Computed values

1. hexagonal SnC (tin monocarbide) (P63mc), neutral vacancy on the C sublattice (V_C) (site 2 of 2), supercell of 32 atoms: DFT (r2SCAN) mean outward displacement of first-shell atoms from the defect site -0.046 angstrom, greatest distance moved by any host atom 0.108 angstrom